Computed values

r2SCAN+D4 gives La₂N (R-3m) a bulk elastic modulus of 48 GPa. GGA-PBEsol gives Pr₂CuGa₃ (P3m1) a bulk elastic modulus of 76 GPa. r2SCAN meta-GGA gives RbPd4As2 (Cmmm) a bulk elastic modulus of 50 GPa. r2SCAN meta-GGA gives Fe₅AlSi₄ (P4/mmm) a bulk elastic modulus of 258 GPa. r2SCAN meta-GGA predicts that Lu₂ZrO₅ (Cmcm) has a bulk elastic modulus of 159 GPa. r2SCAN meta-GGA gives RuPt₁₅B₁₆ (Cm) a bulk elastic modulus of 200 GPa. r2SCAN+rVV10 gives carlinite (Tl₂S) a bulk elastic modulus of 22 GPa. r2SCAN meta-GGA predicts that BaSn3O4 (P-62c) has a bulk elastic modulus of 40 GPa. r2SCAN+rVV10 gives InGaSnO₅ (P2/m) a bulk elastic modulus of 160 GPa. r2SCAN meta-GGA gives Co₇Ge₈WTe₈ (P1) a bulk elastic modulus of 102 GPa. r2SCAN meta-GGA gives In₇GeIrO₈ (F-43m) a bulk elastic modulus of 134 GPa. r2SCAN meta-GGA predicts that HfZr2O (C2/c) has a bulk elastic modulus of 145 GPa.